First-principles data

HSE06 hybrid DFT predicts that a pair made of Sc incorporated on the Si sublattice and Cl incorporated on the C sublattice in 4H-SiC (most stable geometry for each charge state) (remark: not checked against measurements) has a transition level above valence band (+1/0) of 2.64 eV, a pressure coefficient of the transition level's height above the valence band (+1/0) of 8 meV/GPa and a pressure coefficient of the transition level's depth below the conduction band (+1/0) of -5 meV/GPa.